| crystal | symmetry | case | functional | surface energy [J/m2] | experiment |
|---|---|---|---|---|---|
| In | Im-3m | (001) surface, 5.7 Å film | SevenNet-0 (machine-learned potential) | 0.30 | In (I4/mmm): mean surface energy = 0.63 J/m² (generally measured just below melting point) |